Simulation summary

NdCo2PbSn in P4/nmm; GGA-PBE; volume: 21 Å³/atom
Au2In in P63/mmc; LDA (remark: doubtful: it includes the strain energy of another functional's geometry); energy of formation: -0.1 eV/atom
ordered KCl0.5Br0.5 in R-3m; r²SCAN; energy relative to the C2/m order: -1.609 meV/atom
Ti3Nb3Al2C4 in P-3m1; SevenNet-l3i5 (machine-learned potential); lowest optical phonon at the zone centre (negative if imaginary): 50.46 cm⁻¹